{"formula": "Fm-3m CaF2(110) on R-3c TeO3(01-12), fit 3", "xc": "r2SCAN+rVV10 with HSE06 band edges", "valence band offset ΔEv (positive if lower in the substrate) [eV]": 1.57, "conduction band offset ΔEc (positive if lower in the substrate) [eV]": 7.92}
{"formula": "Ca4P2O(001) [I4/mmm] with a BaS(100) [Fm-3m] overlayer", "xc": "r2SCAN+rVV10 with HSE06 band edges", "valence band offset ΔEv (positive if lower in the substrate) [eV]": -1.33, "conduction band offset ΔEc (positive if lower in the substrate) [eV]": -0.298}
{"formula": "BaSnO3(110) [Pm-3m] with a CaNb2O4(100) [Pbcm] overlayer, lattice match 2", "xc": "r2SCAN+rVV10 with HSE06 band edges", "valence band offset ΔEv (positive if lower in the substrate) [eV]": 3.22, "conduction band offset ΔEc (positive if lower in the substrate) [eV]": 2.73}
{"formula": "BeTe(110) [F-43m] with an Y2Ti2O7(110) [Fd-3m] overlayer", "xc": "r2SCAN+rVV10 with HSE06 band edges", "valence band offset ΔEv (positive if lower in the substrate) [eV]": -3.50, "conduction band offset ΔEc (positive if lower in the substrate) [eV]": -1.38}
{"formula": "KMnF3(100) [Pm-3m] with an InP(100) [F-43m] overlayer", "xc": "r2SCAN+rVV10 with HSE06 band edges", "valence band offset ΔEv (positive if lower in the substrate) [eV]": 1.23, "conduction band offset ΔEc (positive if lower in the substrate) [eV]": -2.46}
{"formula": "BP(111)A [F-43m] with an AlN(0001)B [P6_3mc] overlayer, lattice match 3", "xc": "r2SCAN+rVV10 with HSE06 band edges", "valence band offset ΔEv (positive if lower in the substrate) [eV]": -3.96, "conduction band offset ΔEc (positive if lower in the substrate) [eV]": -0.266}
{"formula": "RbHoSe2(0001) [R-3m] with a MoTe2(0001) [P6_3/mmc] overlayer", "xc": "r2SCAN+rVV10 with HSE06 band edges", "remark": "4f levels left out", "valence band offset ΔEv (positive if lower in the substrate) [eV]": -0.961, "conduction band offset ΔEc (positive if lower in the substrate) [eV]": -2.32}
{"formula": "Ba2TiO4(10-1) [P2_1/c] with a ZnGeP2(110) [I-42d] overlayer", "xc": "r2SCAN+rVV10 with HSE06 band edges", "valence band offset ΔEv (positive if lower in the substrate) [eV]": 3.45, "conduction band offset ΔEc (positive if lower in the substrate) [eV]": -0.443}
{"formula": "SrMoO4(001) [I4_1/a] with a LiF(100) [Fm-3m] overlayer", "xc": "r2SCAN+rVV10 with HSE06 band edges", "valence band offset ΔEv (positive if lower in the substrate) [eV]": -1.28, "conduction band offset ΔEc (positive if lower in the substrate) [eV]": 5.39}
{"formula": "F-43m AlP(110) on R-3 Y6WO12(10-11), fit 3", "xc": "r2SCAN+rVV10 with HSE06 band edges", "valence band offset ΔEv (positive if lower in the substrate) [eV]": 2.57, "conduction band offset ΔEc (positive if lower in the substrate) [eV]": 0.421}
{"formula": "AgAlSe2(101) [I-42d] with a SrS(100) [Fm-3m] overlayer", "xc": "r2SCAN+rVV10 with HSE06 band edges", "valence band offset ΔEv (positive if lower in the substrate) [eV]": 0.0304, "conduction band offset ΔEc (positive if lower in the substrate) [eV]": 1.13}
{"formula": "InVO4(011) [Cmcm] with a Te(10-10) [P3_121] overlayer, lattice match 2", "xc": "r2SCAN+rVV10 with HSE06 band edges", "valence band offset ΔEv (positive if lower in the substrate) [eV]": 2.96, "conduction band offset ΔEc (positive if lower in the substrate) [eV]": -1.28}
{"formula": "NaBr(100) [Fm-3m] with a CdS(100) [F-43m] overlayer", "xc": "r2SCAN+rVV10 with HSE06 band edges", "valence band offset ΔEv (positive if lower in the substrate) [eV]": 1.38, "conduction band offset ΔEc (positive if lower in the substrate) [eV]": -1.85}
{"formula": "SrCN2(01-12) [R-3m] with a Xe(100) [Fm-3m] overlayer", "xc": "r2SCAN+rVV10 with HSE06 band edges", "valence band offset ΔEv (positive if lower in the substrate) [eV]": -2.99, "conduction band offset ΔEc (positive if lower in the substrate) [eV]": -0.429}
{"formula": "P63mc BeO(10-10) on R-3m CuCrO2(11-20)", "xc": "r2SCAN+rVV10 with HSE06 band edges", "valence band offset ΔEv (positive if lower in the substrate) [eV]": -2.88, "conduction band offset ΔEc (positive if lower in the substrate) [eV]": 3.45}
{"formula": "AgIn5Se8(001) [P-42m] with a MgO(100) [Fm-3m] overlayer", "xc": "r2SCAN+rVV10 with HSE06 band edges", "valence band offset ΔEv (positive if lower in the substrate) [eV]": -0.515, "conduction band offset ΔEc (positive if lower in the substrate) [eV]": 5.00}
{"formula": "Ca2Pt3O8(0001) [R-3m] with a CaO2H2(0001) [P-3m1] overlayer", "xc": "r2SCAN+rVV10 with HSE06 band edges", "valence band offset ΔEv (positive if lower in the substrate) [eV]": -2.50, "conduction band offset ΔEc (positive if lower in the substrate) [eV]": 0.680}
{"formula": "Zn2SnO4(010) [Imma] [spinel (110)] with a BaZnF4(010) [Cmc2_1] overlayer", "xc": "r2SCAN+rVV10 with HSE06 band edges", "valence band offset ΔEv (positive if lower in the substrate) [eV]": -3.39, "conduction band offset ΔEc (positive if lower in the substrate) [eV]": 0.963}
{"formula": "CuGaSe2(101) [I-42d] with a SrN6(011) [Fddd] overlayer, lattice match 2", "xc": "r2SCAN+rVV10 with HSE06 band edges", "valence band offset ΔEv (positive if lower in the substrate) [eV]": -2.35, "conduction band offset ΔEc (positive if lower in the substrate) [eV]": 1.20}
{"formula": "FeS2(100) [Pa-3] with a SrTiO3(100) [Pm-3m] overlayer", "xc": "r2SCAN+rVV10 with HSE06 band edges", "valence band offset ΔEv (positive if lower in the substrate) [eV]": -0.0596, "conduction band offset ΔEc (positive if lower in the substrate) [eV]": 1.04}
{"formula": "La2Zr2O7(110) [Fd-3m] with a CdF2(110) [Fm-3m] overlayer", "xc": "r2SCAN+rVV10 with HSE06 band edges", "valence band offset ΔEv (positive if lower in the substrate) [eV]": -2.53, "conduction band offset ΔEc (positive if lower in the substrate) [eV]": -2.85}
{"formula": "SrTiO3(110) [Pm-3m] with a Rb2ZnCl4(001) [Pnma] overlayer", "xc": "r2SCAN+rVV10 with HSE06 band edges", "valence band offset ΔEv (positive if lower in the substrate) [eV]": -1.99, "conduction band offset ΔEc (positive if lower in the substrate) [eV]": 0.639}
{"formula": "ScAlN2(100) [Pmc2_1] [wurtzite (11-20)] with a MgSiN2(120) [Pna2_1] overlayer, lattice match 2", "xc": "r2SCAN+rVV10 with HSE06 band edges", "valence band offset ΔEv (positive if lower in the substrate) [eV]": 0.778, "conduction band offset ΔEc (positive if lower in the substrate) [eV]": 2.16}
{"formula": "R-3m SrCN2(11-20) on I-42d CuBS2(101)", "xc": "r2SCAN+rVV10 with HSE06 band edges", "valence band offset ΔEv (positive if lower in the substrate) [eV]": -0.855, "conduction band offset ΔEc (positive if lower in the substrate) [eV]": 0.816}